Q: What does r2SCAN+U give for K7Co7O16 (P-4)?
A: The V/N is 16.7 Å³/atom.